According to r2SCAN, the screw-oriented perfect dislocation in aluminum arsenide (space group F$\bar{4}$3m, no. 216) (1/2⟨110⟩ dislocation, line along ⟨110⟩, most stable core structure found, dipole array with a core–core distance of 19 Å) (remark: the same calculation in HSE06 missed its lab check) has a HOMO position above bulk E$_v$, both cores considered, bulk bandgap 1.81 eV of 0.62 eV and an E$_{LUMO}$ − E$_{VBM}$(bulk), lowest over both cores (bulk E$_g$ = 1.81 eV) of 1.52 eV.